First-principles data

r2SCAN meta-GGA run on Y2Co2Ga [Cmmm] (remark: doubtful) finished: atomic volume = 19 A^3/atom